Computed values

NH3* → NH2* + H* on acac-precovered Mo(110) (2.3 acac/nm²), 1.75 nm² cell, acac: acetylacetonate / harmonic transition-state theory on RPBE//rev-vdW-DF2 (remark: the layer has a lower arrangement that the search missed; any barrier to entering the layer is left out) / log10 of the reactive uptake coefficient at 300 °C, excluding site blocking by the layer -7.1
reaction Ru(tmm)(CO)3* → Ru(CH2C(CH)CH2)(CO)3* + H* on Ru(10-15) precovered with 8.9 O per nm², 1.69 nm² cell, tmm: trimethylenemethane / harmonic transition-state theory on RPBE//rev-vdW-DF2 (remark: the layer has a lower arrangement that the search missed; the layer rearranges into a higher form than its reference, and a lower one may exist; the search may have missed a lower arrangement of the layer; the barrier may be too low, as DFT didn't follow the whole path; may be too fast, as any rise to the separated fragments isn't counted) / log10 of the reactive uptake coefficient at 300 °C, excluding site blocking by the layer -16.9